Simulation summary

Task: estimate the r2SCAN meta-GGA result for Zr<sub>5</sub>Os (310) [C2/m, monoclinic].
Answer: specific surface energy 1.64 J/m²

Q: What does r2SCAN meta-GGA give for Ag<sub>3</sub>Se<sub>4</sub>Cl (01-12) [R3m, rhombohedral] (remark: may be polar)?
A: The specific surface energy is 0.20 J/m².